With vdW-DF3-opt1, we obtain for Li_Hg (site 2 of 2) in Hg2SnSiAs4 (No. 82) (1 in 8) (remark: doubtful: it includes the strain energy of another functional's geometry) a substitutional energy of -0.89 eV.
Calculations on the (010) surface of Ca4PBr5 (C2/m) (8.3 Å film) with r2SCAN yield a surface energy σ of 0.54 J m⁻².
Calculations on Fe8Ir (No. 139) with PET-OMat-S (machine-learned potential) yield a VRH shear modulus G of 84.94 GPa, a Young's modulus (Voigt–Reuss–Hill average) of 212.6 GPa, a stiffness matrix element C11 of 217.8 GPa, a stiffness matrix element C12 of 105.6 GPa, a stiffness matrix element C13 of 103.7 GPa and a stiffness matrix element C33 of 221.6 GPa.
With r2SCAN+rVV10, we obtain for a (1 1 0) slab of MnRu2Sn (No. 225) (6.5 Å film) (remark: not the ground state) a surface energy σ of 2.23 J m⁻².
Calculations on a (10-10) slab of Co3Zn (No. 166) (4.3 Å film) with HSE06 (remark: doubtful: it includes the strain energy of another functional's geometry) yield a surface energy σ of 1.69 J m⁻².
With LDA, we obtain for neutral Ba_i in Ba4PtO6 (No. 167) (44-atom cell) a net spin magnetisation per cell of 2 μB and a largest atomic spin magnetic moment of 0.475 μB.
Calculations on a neutral Pt vacancy (site 3 of 4) in La2MnPt9 (P4/mmm) (24-atom cell, from the pure elements) with PBEsol yield an energy of formation of 1.20 eV.
With MVS, we obtain for LuGaB2O6 (No. 148) a computed largest eigenvalue gap in the neighborhood of the Fermi level of 6.051 eV and a computed highest occupied to lowest unoccupied eigenvalue gap of 6.051 eV.
With r2SCAN, we obtain for Hf2NiGeSi (No. 12) an enthalpy of formation of -0.84 eV per atom.
With HSE12s, we obtain for a (10-10) slab of Ti3Nb3Ge2Si (No. 189) (5.9 Å film) a N(E) within ~0.2 eV of E_F of 0.868 states/eV per atom.
With r2SCAN, we obtain for NiZnAs (No. 216) a N(E) within ~0.4 eV of E_F of 0.424 states/eV per atom.
With rVV10, we obtain for a freestanding sheet of Hf2TaSe4Te2 (No. 12) (1 layer) a cleavage energy of 0.39 J m⁻².
Calculations on Na_K in Rb2KAg3Sb2 (No. 166) (1 in 4) with WC (remark: doubtful: it includes the strain energy of another functional's geometry) yield a substitutional energy of 0.72 eV.
Calculations on Ca4La2As3O2 (No. 139) with SevenNet-0 (machine-learned potential) yield a VRH shear modulus G of 22.01 GPa, a Young's modulus (Voigt–Reuss–Hill average) of 58.75 GPa, a stiffness matrix element C11 of 90.12 GPa, a stiffness matrix element C12 of 54.41 GPa, a stiffness matrix element C13 of 35.62 GPa and a stiffness matrix element C33 of 101.6 GPa.
Calculations on neutral Va_Zn (site 2 of 2) in Cd2ZnS3 (No. 8) (36-atom cell) with r2SCAN+D3(BJ) (remark: doubtful: the moment doesn't fit the electron count, so bands are partly filled on this k-mesh) yield a net spin magnetisation per cell of 1.458 μB and a largest atomic spin magnetic moment of 0.215 μB.
With TM, we obtain for ZrTi2TaGe2 (P4mm) a N(E) within ~0.4 eV of E_F of 0.702 states/eV per atom.